| Compound | Space group | Theory | Optical reflectivity R at 450 nm [%] | Optical reflectivity R at 550 nm [%] | Optical reflectivity R at 633 nm [%] | Optical reflectivity R at 650 nm [%] |
|---|---|---|---|---|---|---|
| RhGeS3 | P21/m | r2SCAN+rVV10 | 44 | 41 | 46 | 46 |
| SrLaPd2 | P21/m | DFT (r2SCAN) | 42 | 46 | 48 | 48 |
| YNi2In3 | Cmcm | DFT (r2SCAN) | 53 | 53 | 55 | 56 |
| BaSrRh2Ge2 | P4mm | r2SCAN+rVV10 | 34 | 39 | 50 | 52 |